Computed values

Calculations on a niobium dopant on a vanadium site (Nb_V) in Cu3Au-type VPt₃ (1 in 8) with HSE12s yield a density of electronic states g(E) within roughly 0.4 eV on either side of the Fermi level of 0.401 states/eV per atom, a spin polarization near EF of 28.40 %, a cell spin magnetic moment of 9.858 Bohr magnetons and a maximum atom-resolved spin moment of 1.975 Bohr magnetons.
Calculations on Hf₅Si₃ (P6₃/mcm, No. 193) with PBEsol yield a density of electronic states g(E) within roughly 0.4 eV on either side of the Fermi level of 0.483 states/eV per atom.
Calculations on a zinc dopant on a gallium site (Zn_Ga) in Zr₄GaAl (P4/mcc, No. 124) (1 in 4) with HSE06 yield a density of electronic states g(E) within roughly 0.4 eV on either side of the Fermi level of 0.880 states/eV per atom.
With PBEsol, we obtain for a neutral chromium-site vacancy (V_Cr) in BaCrNiAs₂ (I4̄m2, No. 119) (25-atom cell) a density of electronic states g(E) within roughly 0.4 eV on either side of the Fermi level of 0.547 states/eV per atom, a spin polarization near EF of 13.79 %, a cell spin magnetic moment of 3.983 Bohr magnetons and a maximum atom-resolved spin moment of 1.372 Bohr magnetons.
Calculations on a ruthenium dopant on a zirconium site (Ru_Zr) in rock-salt ZrN (Fm3̄m, No. 225) (6.25% Ru) with r2SCAN yield a density of electronic states g(E) within roughly 0.4 eV on either side of the Fermi level of 0.352 states/eV per atom.
Calculations on Co₆BGe₂ (P6̄2m, No. 189) with LDA yield a density of electronic states g(E) within roughly 0.4 eV on either side of the Fermi level of 1.259 states/eV per atom, a spin polarization near EF of -48.32 % and a maximum atom-resolved spin moment of 0.948 Bohr magnetons.
With optB88-vdW, we obtain for a lanthanum dopant on a barium site (La_Ba) in Ba₂Zn₆Sn₃ (P31m, No. 157) (1 in 6) a density of electronic states g(E) within roughly 0.4 eV on either side of the Fermi level of 0.261 states/eV per atom.
With HSE06, we obtain for neutral antisite nickel on the silicon sublattice (Ni_Si) in ZrNi₅Si (P4/mmm, No. 123) (28-atom cell) a density of electronic states g(E) within roughly 0.4 eV on either side of the Fermi level of 0.238 states/eV per atom.
With PBEsol, we obtain for the neutral indium self-interstitial (Inᵢ) in In₃Se₂S₂ (R3m, No. 160) (28-atom cell) a density of electronic states g(E) within roughly 0.4 eV on either side of the Fermi level of 0.224 states/eV per atom.
With PBEsol, we obtain for a neutral copper-site vacancy (V_Cu) (next to 3 Ca and 6 In) in CaCuIn (P31m, No. 157) (27-atom cell) a density of electronic states g(E) within roughly 0.4 eV on either side of the Fermi level of 0.562 states/eV per atom.
Calculations on a copper dopant on a palladium site (Cu_Pd) (site 4 of 4) in TaPd₃ (P2₁/m, No. 11) (1 in 24) with rMS-RPBEl yield a density of electronic states g(E) within roughly 0.4 eV on either side of the Fermi level of 0.427 states/eV per atom.
Calculations on a neutral aluminum-site vacancy (V_Al) (next to 9 Al and 3 Cu) in TiCuAl₂ (P1, No. 1) (36-atom cell) with PBEsol yield a density of electronic states g(E) within roughly 0.4 eV on either side of the Fermi level of 0.695 states/eV per atom.